Calculated properties

a single Ru adatom at a B step of stepped Ru(0001) (triangular microfacet, every third step-edge site being Ta) was studied in transition-state theory on RPBE with PBEsol's prefactor (remark: the same calculation in r2SCAN+rVV10 missed its lab check on barriers; the added element's arrangement is assumed), where its rate per path of descending the step by a hop (25 °C) equals 0.032 s⁻¹, its rate per path of descending the step by a hop (100 °C) equals 21 s⁻¹, its rate per path of descending the step by a hop (250 °C) equals 33000 s⁻¹ and its rate per path of descending the step by a hop (400 °C) equals 1.9e+06 s⁻¹.
Within transition-state theory on RPBE with PBEsol's prefactor, a single magnesium adatom at an A-type step, with its square microfacet, on Rh(111) (remark: the same calculation in r2SCAN+rVV10 missed its lab check on barriers) is found to have a rate per path of descending the step by a hop (25 °C) of 410000 s⁻¹, a rate per path of descending the step by a hop (100 °C) of 9.1e+06 s⁻¹, a rate per path of descending the step by a hop (250 °C) of 3.1e+08 s⁻¹ and a rate per path of descending the step by a hop (400 °C) of 2.2e+09 s⁻¹.